Calculated properties

Formula	Symmetry	Case	Theory	Result
Nb2TaHfC4	P4mm, No. 99	neutral Hf_Ta, simulation box of 32 atoms	rVV10	electronic DOS in a window of about ±0.4 eV centered on the Fermi energy 0.299 states/eV per atom
Sn3WS8	R-3m, No. 166	-	PW91	electronic DOS in a window of about ±0.4 eV centered on the Fermi energy 0.400 states/eV per atom
ZrHf3N4	Pm-3m, No. 221	-	PBEsol	electronic DOS in a window of about ±0.4 eV centered on the Fermi energy 0.305 states/eV per atom; Hill-averaged shear modulus GH 168.0 GPa; polycrystalline Young's modulus (Hill) 420.5 GPa; largest normal-mode wavenumber at the simulation cell's Brillouin-zone center 528.2 1/cm; mixing enthalpy with respect to Fm-3m HfN and Fm-3m ZrN 0.359 meV/atom; VRH Poisson's ratio 0.251
Ti5C2N3	R-3m, No. 166	-	PBEsol	electronic DOS in a window of about ±0.4 eV centered on the Fermi energy 0.323 states/eV per atom